Simulation summary

formula & system & functional & remark & result \\
\hline
a-In-Zn-O (cation ratio In:Zn = 2:1) & In atom (bonded to 6 O; to 5 O without the defect; 2.70 Å from the defect) at interstitial H (charge +1; as a hydroxyl; nearest metals In at 2.6 Å, In at 2.6 Å, In at 2.6 Å, In at 2.7 Å and Zn at 2.8 Å) & DFT-r2SCAN & such values missed their lab check, which had only other elements; a learned potential made the glass; includes a lasting rearrangement of the glass & ¹¹⁵In nuclear quadrupole coupling constant (C_Q) 261 MHz; asymmetry parameter η of the electric field gradient tensor 0.41 \\
a-In-Zn-O (cation ratio In:Zn = 5:1) & In atom (bonded to 6 O at 2.08 to 2.32 Å), pristine structure from quench run 5 & HSE06 on r²SCAN geometries & such values missed their lab check, which had only other elements; a learned potential made the glass & ¹¹⁵In nuclear quadrupole coupling constant (C_Q) 209 MHz \\
amorphous In-Ga oxide (In:Ga = 3:1) & In atom (bonded to 5 O at 2.09 to 2.22 Å) (the higher in coupling of 2 such), defect-free, quenched sample 6 & DFT-r2SCAN & such values missed their lab check, which had only other elements; a learned potential made the glass & ¹¹⁵In nuclear quadrupole coupling constant (C_Q) 198 MHz; asymmetry parameter η of the electric field gradient tensor 0.72 \\
amorphous In-Ga oxide (In:Ga = 2:1) & In atom (bonded to 5 O; 3.95 Å from the defect) at interstitial H (charge -1; as a hydroxyl; nearest metals Ga at 2.3 Å, Ga at 2.4 Å, In at 2.6 Å, In at 2.8 Å and Ga at 3.0 Å) & LAK on r²SCAN geometries & such values missed their lab check, which had only other elements; a learned potential made the glass; it may ionize in a larger cell; metals trap two of the electrons, and in HSE06 such forms are almost never as stable as charge +1; includes a lasting rearrangement of the glass; the sign means little, as η is near 1 & ¹¹⁵In nuclear quadrupole coupling constant (C_Q) -344 MHz \\
amorphous In-Ga-Zn-O (In:Ga:Zn = 3:1:1) & In atom (bonded to 4 O at 2.01 to 2.08 Å), pristine structure from quench run 8 & HSE06 on r²SCAN geometries & such values missed their lab check, which had only other elements; a learned potential made the glass & ¹¹⁵In nuclear quadrupole coupling constant (C_Q) -148 MHz \\